DFT results

PET-OMAD-S (machine-learned potential) gives CuSnSb2 (I-42d) a bulk elastic modulus of 52 GPa.

GGA-PBEsol gives ordered TiTa0.5Nb0.5NiGa5 (I4/mmm) (remark: without LO-TO splitting) a highest phonon wavenumber at q = 0 (without LO–TO splitting) of 284 cm-1.

r²SCAN predicts that Mg3Y3RhAgAu (P-6) has a calculated energy band gap of 0.00 eV.

r2SCAN+SOC gives Sc3HfZn4 (P4/mmm) a mean atomic volume of 18.2 A^3/atom.

r²SCAN predicts that LaCu2Ga2 (P4/nmm) (on the lattice of LaIr2Ga2) has an average distance from each atom to its closest neighbor of 2.665 Å and a mean first-shell distance ⟨R⟩ for the Cu site of 2.512 Å.

MGGAC predicts that Mg2Y3In (P-3m1) has an average DOS within approximately ±0.2 eV of the Fermi level of 0.667 states/eV per atom.

GGA-PBEsol gives ordered GaSbP1.25As0.75 (Pmm2) a calculated energy band gap of 0.00 eV.

DFT-LDA gives Ti4Ru3Al (Pmmm) an average DOS within approximately ±0.2 eV of the Fermi level of 0.504 states/eV per atom.

HSE predicts that Cu2PbTe3 (Imm2) (pressurized to 2 GPa) has a calculated energy band gap of 0.00 eV.

DFT-LDA gives AuInSe2 (R-3m) a ΔEf of -0.21 eV per atom.

r²SCAN predicts that TaNb5Mo6 (Immm) ((100) plane strained biaxially by +3%, remaining dimensions unchanged) has an average DOS within approximately ±0.4 eV of the Fermi level of 0.765 states/eV per atom, an E_strain of 42.16 meV atom⁻¹ and a mean in-plane stress σ∥ (positive = tensile) of 12.94 GPa.

DFT-LDA predicts that AsSI (P-1) (remark: doubtful) has a mean atomic volume of 26.6 A^3/atom.

HSE predicts that Ti3GaC (Pm-3m) has a bulk elastic modulus of 173 GPa.

HSE gives BaRh3Zn2 (P6/mmm) a ΔEf of -0.40 eV per atom.

r²SCAN predicts that C4H12Cl2CoN20 (P4nc) (at 8 GPa) has a magnetic moment per atom of 0.03 μB/atom.

optPBE-vdW predicts that LuAlH6 (R-3m) (pressurized to 2 GPa) has an effective mass of electrons of 0.29 m_e.